According to r2SCAN+rVV10 shifted to the HSE06 gap, GdTmAg₂Te₄ (space group No. 35) has a refractive index at long wavelengths of 3.09, an electronic permittivity of 9.56, a refractive index at 589 nm of 3.85, a birefringence at long wavelengths of 0.098, a birefringence at 589 nm of 0.107 and an onset of direct absorption at 1 per μm of 1.87 eV. At the r2SCAN+U shifted to the HSE06 gap level, NaMn(SO₄)₂ (space group No. 12) shows a refractive index at long wavelengths of 1.73, an electronic permittivity of 2.99, a refractive index at 589 nm of 1.78, a birefringence at long wavelengths of 0.132, a birefringence at 589 nm of 0.176 and a Abbe number of 13. According to r2SCAN shifted to the HSE06 gap, LiDyO₂ (space group No. 62) has a refractive index at long wavelengths of 1.84, an electronic permittivity of 3.38, a refractive index at 589 nm of 1.87, a birefringence at long wavelengths of 0.067, a birefringence at 589 nm of 0.072 and a Abbe number of 46. According to r2SCAN+rVV10 shifted to the HSE06 gap, Rb₄La₃BiS₈ (space group No. 166) has a refractive index at long wavelengths of 2.25, an electronic permittivity of 5.07, a refractive index at 589 nm of 2.38, a birefringence at long wavelengths of 0.140, a birefringence at 589 nm of 0.181 and a Abbe number of 13.